Task: estimate the DFT-r2SCAN result for ZnGaInOx glass (Zn:Ga:In = 60:28:12) (remark: a learned potential made the glass).
Answer: dielectric constant κ (static) 13.3

Q: What does r2SCAN with HSE06's shift give for amorphous Al61Sc39 oxide (remark: a learned potential made the glass)?
A: The calculated Tauc-plot optical bandgap is 5.72 eV and the refractive index (633 nm) is 1.844.

Q: What does DFT-r2SCAN give for In₀.₄₂Sn₀.₂₄Al₀.₂₂Zn₀.₁₂O₁.₅₆ glass (remark: a learned potential made the glass)?
A: The dielectric constant κ (static) is 13.7.

Q: What does DFT-r2SCAN give for glassy Fe₀.₆₂Co₀.₂₁Zr₀.₁₇ (remark: a learned potential made the glass)?
A: The material density is 7.695 g/cc, the average coordination number Z is 12.6, the avg. bond length is 2.681 Å and the formation energy per atom (E_form) is 0.0232 eV/atom.

Task: estimate the r2SCAN+rVV10 result for aluminum silicon oxynitride glass (Si/(Al+Si) = 0.31, N/(N+O) = 0.32) (remark: a learned potential made the glass).
Answer: material density 3.047 g/cc, modulus of elasticity 170 GPa, mean cationic coordination number ⟨CN⟩ 4.26, avg. bond length 1.796 Å and formation energy per atom (E_form) -2.47 eV/atom

Task: estimate the r2SCAN+rVV10 result for Al₀.₆₂B₀.₃₂Mg₀.₀₆O₁.₄₇ glass (remark: a learned potential made the glass).
Answer: material density 2.781 g/cc, modulus of elasticity 113 GPa, mean cationic coordination number ⟨CN⟩ 4.14, avg. bond length 1.718 Å and formation energy per atom (E_form) -2.98 eV/atom

Q: What does r2SCAN+rVV10 give for In₀.₅Ga₀.₃₁W₀.₁₉O₁.₇₈ glass (remark: a learned potential made the glass)?
A: The material density is 6.410 g/cc, the modulus of elasticity is 88.8 GPa, the mean cationic coordination number ⟨CN⟩ is 5.19, the avg. bond length is 2.024 Å and the formation energy per atom (E_form) is -1.96 eV/atom.

Q: What does DFT-r2SCAN give for In₀.₆₉Zn₀.₂₄Hf₀.₀₇O₁.₄₂ glass (remark: a learned potential made the glass)?
A: The dielectric constant κ (static) is 17.1.

Q: What does r2SCAN+rVV10 give for GaSnInOx glass (Ga:Sn:In = 38:33:29) (remark: a learned potential made the glass)?
A: The material density is 6.216 g/cc, the modulus of elasticity is 111 GPa, the mean cationic coordination number ⟨CN⟩ is 5.35, the avg. bond length is 2.033 Å and the formation energy per atom (E_form) is -1.85 eV/atom.

Task: estimate the DFT-r2SCAN result for amorphous Si38Ba35B27 oxynitride with 19% N (remark: a learned potential made the glass).
Answer: dielectric constant κ (static) 9.57

Q: What does r2SCAN with HSE06's shift give for La₀.₆Hf₀.₄O₁.₇ glass (remark: a learned potential made the glass)?
A: The calculated Tauc-plot optical bandgap is 5.23 eV and the refractive index (633 nm) is 2.056.

Q: What does r2SCAN+rVV10 give for Si₀.₆₅La₀.₂₁Al₀.₁₄O₁.₈₂ glass (remark: a learned potential made the glass)?
A: The material density is 3.333 g/cc, the modulus of elasticity is 67.9 GPa, the mean cationic coordination number ⟨CN⟩ is 4.61, the avg. bond length is 1.920 Å and the formation energy per atom (E_form) is -3.17 eV/atom.

Task: estimate the r2SCAN with HSE06's shift result for amorphous As38Ge25Se37 (remark: a learned potential made the glass).
Answer: refractive index (1550 nm) 3.159

Task: estimate the r2SCAN+rVV10 result for Zn₀.₃₆Ga₀.₂₅Si₀.₂₅Sn₀.₁₄O₁.₅₂ glass (remark: a learned potential made the glass).
Answer: material density 4.724 g/cc, modulus of elasticity 93.7 GPa, mean cationic coordination number ⟨CN⟩ 4.47, avg. bond length 1.893 Å and formation energy per atom (E_form) -2.11 eV/atom

Task: estimate the r2SCAN with HSE06's shift result for amorphous Si42H26N22O10 at 2.131 g/cm³ (remark: a learned potential made the glass; this method failed a lab check: refractive index).
Answer: refractive index (633 nm) 2.319

Q: What does DFT-r2SCAN give for Hf₀.₅La₀.₂₅Te₀.₂₅O₁.₈₈ glass (remark: a learned potential made the glass)?
A: The dielectric constant κ (static) is 18.6.